Computed values

When Ni2Si(100) (Pnma)/SrAg5(10-10) (P6/mmm) is calculated with r²SCAN+rVV10, the interfacial work of separation is 2.41 J/m^2, the minimum atom–atom distance between film and substrate is 2.45 Å and the work function of Ni2Si minus that of SrAg5 is 0.347 eV.
When Fm-3m Au(110) on Pmn21 Cu2CdSiS4(010) is calculated with r²SCAN+rVV10, the minimum atom–atom distance between film and substrate is 2.45 Å and the interfacial dipole is 0.285 eV.
When a film of ZrB2(10-11) (P6/mmm) on ScNbO4(010) (P2/c) is calculated with r²SCAN+rVV10 with HSE06 band edges (remark: this method failed a lab check: a barrier's change between two metals on one substrate), the Schottky barrier Φn is 1.07 eV and the Schottky barrier Φp is 4.06 eV.
We ran r²SCAN+rVV10 on MgI2(0001) (P-3m1)/KDyS2(0001) (R-3m) and found that its interfacial work of separation is 0.175 J/m^2, its minimum atom–atom distance between film and substrate is 3.70 Å and its interfacial dipole is 0.385 eV.
When Cu2AlBSe4 (space group I-4) is calculated with DFT (r2SCAN), the W_adh with Ag(001) (DFT, r²SCAN) is 0.64 J/m^2.
When a film of Ag(111) (Fm-3m) on InF3(0001) (R-3c) is calculated with r²SCAN+rVV10 with HSE06 band edges (remark: this method failed a lab check: a barrier's change between two metals on one substrate), the Schottky barrier Φn is 1.42 eV and the Schottky barrier Φp is 5.02 eV.
We ran DFT (r2SCAN) on a (100) slab of SrCu2O2 (space group I4_1/amd) and found that its surface formation energy is 0.74 J/m^2.
When Co2FeGa(110) (Fm-3m)/PrScO3(100) (Pnma) is calculated with r²SCAN+rVV10 (remark: this method failed a lab check: work of separation), the interfacial work of separation is 1.50 J/m^2.
When Ag(001) on Li2O(111) (antifluorite structure) is calculated with r²SCAN+rVV10, the interface spacing is 2.31 Å.
We ran r²SCAN+rVV10 with HSE06 band edges on a K2SnCl6(110) (Fm-3m)/InP(110) (F-43m) heterostructure and found that its valence band offset (K2SnCl6 relative to InP) is -2.55 eV and its conduction band offset (K2SnCl6 relative to InP) is -0.239 eV.
We ran r²SCAN with HSE06 band edges on a CoAl/ZnS(110) Schottky junction (remark: this method failed a lab check: a barrier's change between two contacts on one III–V crystal; this method failed a lab check: a barrier's change between two nitrides or other such compounds on Si or Ge) and found that its Schottky barrier Φn is 1.51 eV and its Schottky barrier Φp is 1.85 eV.
When Ni2Si(001) (Pnma)/ZrO2(110) (Fm-3m) is calculated with r²SCAN+rVV10 (remark: this method failed a lab check: work of separation), the interfacial work of separation is 2.55 J/m^2.
We ran r²SCAN+rVV10 on I4/mmm VNi3(101) on Fd-3m La2Hf2O7(110) and found that its minimum atom–atom distance between film and substrate is 1.83 Å and its interfacial dipole is 1.27 eV.
When Fm-3m Pt(110) on I4/mmm Bi2O2Se(103) is calculated with r²SCAN+rVV10, the minimum atom–atom distance between film and substrate is 2.11 Å and the interfacial dipole is 0.886 eV.
When Pm-3m NbIr3(100) on P63/m Si3N4(10-10) is calculated with r²SCAN+rVV10 with HSE06 band edges (remark: this method failed a lab check: a barrier's change between two metals on one substrate), the Schottky barrier Φn is 3.59 eV and the Schottky barrier Φp is 2.20 eV.
We ran r²SCAN+rVV10 on Pnma SrY2O4(001) on F-43m ZnTe(110) and found that its interfacial work of separation is 0.544 J/m^2, its minimum atom–atom distance between film and substrate is 1.96 Å and its interfacial dipole is -1.14 eV.